{"formula": "tetragonal In₂CuTe₄", "sg": "I-4, no. 82", "case": "(100) plane strained biaxially by +2%, remaining dimensions unchanged", "xc": "MACE-MPA-0 (machine-learned potential)", "energy relative to the unstrained structure [meV/atom]": 3.804, "mean in-plane stress (negative in compression) [GPa]": 0.856}
{"formula": "rhombohedral cadmium metastannate", "sg": "R32, no. 155", "case": "under biaxial strain of -1.5% in the (0001) plane", "xc": "r2SCAN", "energy relative to the unstrained structure [meV/atom]": 5.667, "mean in-plane stress (negative in compression) [GPa]": -4.730}
{"formula": "orthorhombic Sn₈AuCo", "sg": "C222, no. 21", "case": "-3% uniaxial deformation along [100], cell otherwise fixed", "xc": "SevenNet-0 (machine-learned potential)", "energy relative to the unstrained structure [meV/atom]": 5.657, "longitudinal stress in uniaxial tension (+) or compression (−) [GPa]": -2.515}
{"formula": "rhombohedral Bi₃SbS₃Te₃", "sg": "R3m, no. 160", "case": "+1% uniaxial deformation along [1-100]", "xc": "LDA", "energy relative to the unstrained structure [meV/atom]": 0.534, "longitudinal stress in uniaxial tension (+) or compression (−) [GPa]": 0.610}
{"formula": "SbGaSe₂Te", "case": "two-dimensional structure, +0.5% in-plane biaxial strain", "xc": "PBEsol", "energy relative to the unstrained structure [meV/atom]": 0.251, "average in-plane stress σ_2D (+ tensile, − compressive) [N/m]": 0.470}
{"formula": "rhombohedral Ru₄GeSi₃", "sg": "R3, no. 146", "case": "+2.4% uniaxial deformation along [0001]", "xc": "PBEsol", "energy relative to the unstrained structure [meV/atom]": 7.485, "longitudinal stress in uniaxial tension (+) or compression (−) [GPa]": 7.590}
{"formula": "monoclinic Al₂GaP₃", "sg": "Cm, no. 8", "case": "+3% uniaxial deformation along [001]", "xc": "GFN1-xTB (tight binding)", "energy relative to the unstrained structure [meV/atom]": 7.739, "longitudinal stress in uniaxial tension (+) or compression (−) [GPa]": 3.732}
{"formula": "orthorhombic iron tetraboride", "sg": "Pnnm, no. 58", "case": "under biaxial strain of -3% in the (010) plane", "xc": "PET-OMAD-S (machine-learned potential)", "energy relative to the unstrained structure [meV/atom]": 21.18, "mean in-plane stress (negative in compression) [GPa]": -17.22}
{"formula": "orthorhombic LuAP", "sg": "Imma, no. 74", "case": "+1.5% shear deformation between [100] and [010]", "xc": "PET-OMat-S (machine-learned potential)", "energy relative to the unstrained structure [meV/atom]": 0.742, "shearing stress (τ) [GPa]": 1.552}
{"formula": "O3-sodium cobalt oxide", "sg": "R-3m, no. 166", "case": "+1% uniaxial deformation along [1-100]", "xc": "WC", "energy relative to the unstrained structure [meV/atom]": 0.752, "longitudinal stress in uniaxial tension (+) or compression (−) [GPa]": 2.606}
{"formula": "InGaAl2P4", "sg": "P3m1", "case": "+3% biaxial strain in the (0001) plane", "xc": "r2SCAN", "energy relative to the unstrained structure [meV/atom]": 21.33, "mean in-plane stress (negative in compression) [GPa]": 5.042}
{"formula": "ferroelectric orthorhombic hafnium dioxide", "case": "-2.4% uniaxial deformation along [010], cell otherwise fixed", "xc": "PET-MAD-S 1.6 (machine-learned potential)", "energy relative to the unstrained structure [meV/atom]": 8.694, "longitudinal stress in uniaxial tension (+) or compression (−) [GPa]": -10.34}
{"formula": "orthorhombic VZr₂HfN₄", "sg": "Pmm2, no. 25", "case": "+2.4% uniaxial deformation along [010], cell otherwise fixed", "xc": "PET-OMat-S (machine-learned potential)", "energy relative to the unstrained structure [meV/atom]": 9.356, "longitudinal stress in uniaxial tension (+) or compression (−) [GPa]": 10.57}
{"formula": "sphalerite zinc(II) selenide", "case": "under biaxial strain of +1% in the (111) plane", "xc": "PBE", "energy relative to the unstrained structure [meV/atom]": 1.526, "mean in-plane stress (negative in compression) [GPa]": 1.141}
{"formula": "monoclinic Ge₂STe", "sg": "Cm, no. 8", "case": "+1.2% uniaxial deformation along [100]", "xc": "PBE", "energy relative to the unstrained structure [meV/atom]": 0.257, "longitudinal stress in uniaxial tension (+) or compression (−) [GPa]": 0.287}
{"formula": "MgZnO2", "sg": "R3m", "case": "+2.4% biaxial strain in the (0001) plane, other dimensions held", "xc": "PBEsol+D3(BJ)", "energy relative to the unstrained structure [meV/atom]": 12.34, "mean in-plane stress (negative in compression) [GPa]": 7.207}
{"formula": "HfSeTe", "case": "two-dimensional structure, +1.5% in-plane biaxial strain", "xc": "MACE-MPA-0 (machine-learned potential)", "energy relative to the unstrained structure [meV/atom]": 3.781, "average in-plane stress σ_2D (+ tensile, − compressive) [N/m]": 0.895}
{"formula": "tungsten disulphide", "case": "two-dimensional structure, +1.5% in-plane uniaxial strain perpendicular to the shortest lattice vector, other dimensions fixed", "xc": "PBE", "energy relative to the unstrained structure [meV/atom]": 2.872, "uniaxial stress (tension positive) [N/m]": 2.078}
{"formula": "MgZnSSe", "sg": "P3m1", "case": "-1.2% biaxial strain in the (0001) plane", "xc": "MACE-MPA-0 (machine-learned potential)", "energy relative to the unstrained structure [meV/atom]": 2.261, "mean in-plane stress (negative in compression) [GPa]": -1.294}
{"formula": "rhombohedral Nb₂CN", "sg": "R-3m, no. 166", "case": "under biaxial strain of -1.5% in the (0001) plane", "xc": "PBEsol", "remark": "doubtful", "energy relative to the unstrained structure [meV/atom]": 8.209}
{"formula": "tetragonal Al₂GaInN₄", "sg": "I-42m, no. 121", "case": "+4.5% shear deformation between [100] and [001]", "xc": "PBE+D3(BJ)", "energy relative to the unstrained structure [meV/atom]": 10.01, "shearing stress (τ) [GPa]": 6.064}
{"formula": "trigonal AlGa₂BAs₄", "sg": "P3m1, no. 156", "case": "-3% uniaxial deformation along [1-100]", "xc": "GFN1-xTB (tight binding)", "energy relative to the unstrained structure [meV/atom]": 5.366, "longitudinal stress in uniaxial tension (+) or compression (−) [GPa]": -2.786}
{"formula": "trigonal Cd₂SSe", "sg": "P3m1, no. 156", "case": "+3% uniaxial deformation along [0001]", "xc": "PBE+D3(BJ)", "energy relative to the unstrained structure [meV/atom]": 4.561, "longitudinal stress in uniaxial tension (+) or compression (−) [GPa]": 1.901}
{"formula": "ZnAl2O4 spinel", "sg": "Fd-3m", "case": "-2.4% uniaxial strain along [001]", "xc": "rigid-ion Morse (force field)", "energy relative to the unstrained structure [meV/atom]": 2.248, "longitudinal stress in uniaxial tension (+) or compression (−) [GPa]": -3.119}